DFT results

We ran SOGGA on the (001) surface of CuNiSbS3 in P212121 (12.1 Å film) and found that its valence band maximum below the vacuum level is 4.92 eV.
We ran PBEsol on Na$_{2}$AgPO$_{4}$(100) surface in I-42m (d$_{slab}$ = 12.1 Å) and found that its valence band maximum below the vacuum level is 4.51 eV.